First-principles data

## 2H-tungsten diselenide, Cl_Se–V_Se, 2H polytype, at the measured lattice, charge +1, atom: Se with 3 W at 2.52 to 2.53 Å and 1 Cl at 3.25 Å, 3.2 Å from the defect
PBEsol ΔSCF on r²SCAN geometries results
remark: such values missed their lab check, which had only other elements
core-level Se 3d binding-energy shift (relative to the perfect crystal): 0.46 eV

## diamond cubic Si (space group Fd-3m), Ge on Si's site next to Se on Si's site, charge 0, atom: Se with 3 Si at 2.49 to 2.53 Å and 1 Ge at 2.68 Å, part of the defect
r²SCAN ΔSCF results
remark: such values missed their lab check, which had only other elements; one k-point can split like atoms by about 0.3 eV; less sure, as charge may have moved towards the hole
core-level Se 3d binding-energy shift (relative to Se on Si's site at charge 0): -0.09 eV
final-state (screening) part of the Se 3d shift (relative to Se on Si's site at charge 0): -0.01 eV